Computed values

| compound | theory | remark | result |
|---|---|---|---|
| FeRh(110) on rhombohedral GeTe(11-20) | r2SCAN+rVV10 with HSE06 band edges | this method failed a lab check: a barrier's change between two metals on one substrate | n-type SBH 0.366 eV |
| AlSb(110) on ZnSe(100) | r2SCAN+rVV10 | - | separation work 0.892 J/m²; minimum distance across the interface d_min 2.38 Å; dipole potential step across the interface -1.14 eV |